| Compound | Symmetry | Case | Theory | Remark | a$_{iso}$(⁹¹Zr) [MHz] |
|---|---|---|---|---|---|
| monoclinic ZrO2 | P21/c | Nb on Zr's site next to Sc on Zr's site, charge +1, spin 1/2, about C1 symmetry, nucleus: Zr with 7 O at 2.04 to 2.27 Å, 2.18 Å from the atom with the most spin | hybrid DFT (HSE06) | a lower, rearranged state exists; the isotropic part is numerically unsure by about 3 MHz; the isotropic part lacks core polarization | 10.6 |